Bi$_2$Nb$_5$ (I4/mmm) / anisotropic Eliashberg theory in PBEsol / superconducting temperature by anisotropic Eliashberg theory: 2.4 K
AuLi$_2$Mg (F$\bar{4}$3m) / r²SCAN / net moment: 0.00 μB/atom
AsNa$_2$SbSe$_4$ (C2) / HSE06 / computed least direct gap: 1.15 eV
Be$_2$Ge$_2$LiSc (P6$_3$/mmc) / r²SCAN / volume: 14.4 Å³/atom
Ba3Ti3O6(BO3)2 (P-62m) / r2SCAN, averaged at 300 K / mean hole mass: 5.44 mₑ
KIBr2Cl2 (I4cm) / r2SCAN+rVV10 / density: 3.32 g/cm³ / energy above competing phases: 2 meV/atom / cohesive energy: 2.21 eV/atom
BaLi$_2$S$_4$Si (I$\bar{4}$2m) / r²SCAN / net moment: 0.00 μB/atom
BrNZn$_2$ (Ima2) / r²SCAN / volume: 18.1 Å³/atom